gallium nitride, Ca–Ca complex (CaGa–CaGa), charge -1, spin 1/2, about Cs symmetry, nucleus: Ga with 4 N at 1.91 to 1.94 Å, 1.91 Å from the atom with the most spin, mean of 2 alike by r²SCAN on HSE06 geometries -> ⁶⁹Ga quadrupole coupling constant 11.3 MHz, ∫(ρ↑ − ρ↓) dV over the atom's Voronoi cell -0.007 electrons
beta-gallium oxide [C2/m], In–O complex (In(Ga)–Oᵢ), charge -1, spin 1/2, on the Ga site with 6 O at a mean 2.00 Å, about C1 symmetry, nucleus: Ga with 6 O at 1.85 to 2.10 Å, 3.36 Å from the atom with the most spin by PBEsol on HSE06 geometries (remark: this charge is never the stable one) -> ⁶⁹Ga quadrupole coupling constant -24.2 MHz, ∫(ρ↑ − ρ↓) dV over the atom's Voronoi cell -0.001 electrons